- CrPtTe4 in P-3m1, (10-10)-oriented surface, slab thickness = 3.4 Å: PBEsol electron affinity 4.38 eV
- SnGeSSe3, ultrathin sheet: PBE (remark: doubtful) electron affinity 5.44 eV
- Ca2SrPBi, (110)-oriented film, ca. 9 Å thick, in the ordered crystal's own setting: PBE+D3 electron affinity 3.40 eV
- GaAlP2 in P-4m2, (100) surface, 13.4 Å film: HSE06@PBE electron affinity 4.32 eV
- zincblende gallium nitride, (1 1 0)-oriented surface, slab thickness = 8.0 Å: PBE electron affinity 4.10 eV [expt.: GaN (P63mc): electron affinity 4.1 eV (n-type)]
- NaBiSe2 in R3m, (11-20)-oriented surface, slab thickness = 9.8 Å: PBEsol electron affinity 3.87 eV
- BiSbS3 in P2_1/m, ultrathin sheet, 2 ML: PBEsol+D3(BJ) electron affinity 5.28 eV
- GeTiO4 in P-42_1m, (1 0 0)-oriented surface, slab thickness = 9.1 Å: PBE electron affinity 5.76 eV
- TiO2 (titanium dioxide) in Pnma, (0 0 1)-oriented surface, slab thickness = 13.5 Å: PBEsol electron affinity 3.98 eV [expt.: TiO2 (rutile, P42/mnm): electron affinity 4 eV]
- GaAlPSb in R3m, (11-20)-oriented surface, slab thickness = 8.2 Å: LDA electron affinity 4.26 eV
- MgCdS2 in P3m1, (11-20) surface, 8.1 Å film: HSE06@PBE electron affinity 3.41 eV
- Mg3Zn2O5 in Immm, (010) surface, 6.4 Å film: r2SCAN electron affinity 2.25 eV
- GeSi2N4 in P2_1/m, (0 1 0)-oriented surface, slab thickness = 4.4 Å: PBE0@PBE electron affinity 4.48 eV
- ordered Zr0.5Ti0.5O2 in I-4m2, (1 0 0)-oriented surface, slab thickness = 7.8 Å: PBE electron affinity 3.81 eV
- Ga2Al3As4Sb in R3m, (11-20) surface, 6.2 Å film: optB88-vdW electron affinity 4.93 eV
- hexagonal lanthanum oxide in P-3m1, (10-11)-oriented surface, slab thickness = 8.9 Å: HSE06@PBE electron affinity 0.95 eV [expt.: La2O3 (P-3m1): electron affinity 1.9 eV]
- LiGaS2 (lithium thiogallate) in I-42d, (1 1 0)-oriented surface, slab thickness = 8.0 Å: HSE06@PBE electron affinity 3.28 eV
- W2MoS5Se, sheet: PBE (remark: doubtful) electron affinity 4.13 eV
- In2NP, (100)-oriented film, ca. 8 Å thick, in the ordered crystal's own setting: PBE+D3(BJ) electron affinity 4.37 eV
- BiSbSTe2 in R3m, ultrathin sheet, 2 ML: PBE+D3(BJ) (remark: doubtful) electron affinity 4.56 eV
- Li9Bi2Sb in Immm, (001) surface, 14.0 Å film: optB88-vdW electron affinity 3.29 eV
- HfSi4C5 in I-4, (100) surface, 7.1 Å film: LDA electron affinity 5.27 eV
- cubic aluminum phosphide, (1 1 0)-oriented surface, slab thickness = 7.8 Å: WC electron affinity 4.39 eV
- HfSSe, neutral Hf vacancy in a sheet, 36-atom cell: PBE electron affinity 6.17 eV